DFT results

When orthorhombic GeSb2Te4 (GST124) (Pbam, #55) is calculated with r2SCAN+rVV10, the Ge-projected mean phonon frequency is 114 cm⁻¹, the Sb-projected mean phonon frequency is 99 cm⁻¹ and the Te-projected mean phonon frequency is 89 cm⁻¹.